[r²SCAN+rVV10] Y3CaTe4 [Cmmm, no. 65]: electrons per atom (filled shells, Y 4d) = 2.3, electrons per atom (filled shells, Te 5s) = 1.7, band centre from the Fermi level (filled shells, Te 5s) = -12.88 eV, electrons per atom (filled shells, Te 5p) = 4.7, band centre from the Fermi level (filled shells, Te 5p) = -4.54 eV
[r²SCAN+rVV10] BiMoTi [Cmcm, no. 63]: electrons per atom (filled shells, Bi 6p) = 3.4, band centre from the Fermi level (filled shells, Bi 6p) = -2.89 eV
[r²SCAN] SnMnAg2S4 [I-42m, no. 121]: electrons per atom (filled shells, Ag 4d) = 9.8, band centre from the valence band top (filled shells, Ag 4d) = -3.08 eV, electrons per atom (filled shells, Mn 3d) = 5.3, band centre from the valence band top (filled shells, Mn 3d) = -2.75 eV, electrons per atom (filled shells, Sn 5s) = 1.2, band centre from the valence band top (filled shells, Sn 5s) = -8.86 eV
[r²SCAN] ErBO3 (erbium orthoborate) [C2/c, no. 15]: electrons per atom (filled shells, Er 5d) = 1.1, band centre from the valence band top (filled shells, Er 5d) = -2.73 eV, electrons per atom (filled shells, B 2p) = 1.0, band centre from the valence band top (filled shells, B 2p) = -5.10 eV, electrons per atom (filled shells, O 2p) = 4.9, band centre from the valence band top (filled shells, O 2p) = -2.48 eV
[r²SCAN] AlPtNiHf [F-43m, no. 216]: electrons per atom (filled shells, Al 3p) = 2.5, band centre from the Fermi level (filled shells, Al 3p) = -3.93 eV
[r²SCAN] Sn2AlLa3 [Pnma, no. 62]: electrons per atom (filled shells, La 5d) = 2.1, band centre from the Fermi level (filled shells, La 5d) = -1.47 eV, electrons per atom (filled shells, La 4f) = 0.1, band centre from the Fermi level (filled shells, La 4f) = -1.24 eV, electrons per atom (filled shells, Al 3p) = 2.1, band centre from the Fermi level (filled shells, Al 3p) = -2.46 eV
[r²SCAN] Co4ScSb2 [P42/mnm, no. 136]: electrons per atom (filled shells, Sc 3d) = 2.0, band centre from the Fermi level (filled shells, Sc 3d) = -2.28 eV, electrons per atom (filled shells, Co 3d) = 7.9, band centre from the Fermi level (filled shells, Co 3d) = -2.34 eV, electrons per atom (filled shells, Sb 5s) = 1.6, band centre from the Fermi level (filled shells, Sb 5s) = -10.75 eV
[r²SCAN+rVV10] ZnCdTe2 [P-4m2, no. 115]: electrons per atom (filled shells, Cd 4d) = 10, band centre from the valence band top (filled shells, Cd 4d) = -8.41 eV, electrons per atom (filled shells, Zn 3d) = 10, band centre from the valence band top (filled shells, Zn 3d) = -6.86 eV, electrons per atom (filled shells, Te 5s) = 1.9, band centre from the valence band top (filled shells, Te 5s) = -11.02 eV